At the hybrid DFT (HSE06) level, a substitutional Lu impurity at the La site (LuLa) (site 1 of 4) in H-type La2Si2O7 (on 1 of 8 sublattice sites) shows a unit cell dimension a of 6.793 Å, a lattice constant b of 6.885 Å, a c lattice constant of 12.50 Å, a mean dopant-site bond length (CN = 9) of 2.619 Å and a ΔV_atom/V_atom of -0.866 %. According to hybrid DFT (HSE06), a substitutional C impurity at the O site (CO) in anti-ThCr2Si2-type La2BiO2 (on 1 of 10 sublattice sites) has a DOS near EF (about ±0.4 eV) of 0.174 states/eV per atom. At the MS-PBEl level, Ti2NiPd3Si2Ge2 (C2) (remark: doubtful: it includes the strain energy of another functional's geometry) shows a mixing energy relative to TiNi2SiGe and TiPd2SiGe in the I4mm structure of 7.877 meV per atom. According to r2SCAN+SOC, a substitutional Ga impurity at the Pt site (GaPt) in L12 Pt3In (on 1 of 24 sublattice sites) has a DOS near EF (about ±0.4 eV) of 0.518 states/eV per atom.